Experiment gives the interface of ZnTe with CdSe (zincblende) a conduction band offset of 1.22 eV (in size, film, type II alignment, x-ray photoelectron spectroscopy). Calculations on the F-43m CdSe (100)/F-43m ZnTe (100) heterointerface, lattice match 2 with r2SCAN+rVV10 with HSE06 band edges (remark: this method missed its lab check) yield a conduction offset (film less substrate) of -1.47 eV.